| Formula | System | Theory | Remark | Magnitude of the vacuum-level offset between the two faces [eV] | ΔIP vs. bare film (bulk VBM reference, mean of both surfaces) [eV] |
|---|---|---|---|---|---|
| a free-standing (100) film of 6 cation layers cut from antipolar orthorhombic (Pbca) ZrO2 | indexed on a 10.1 × 5.3 × 5.1 Å cell, with 1 HCl taken up on each face per 27 Å² cell | r²SCAN+rVV10 | not checked against measurements; sensitive to the arrangement of H | 0.00 | 0.63 |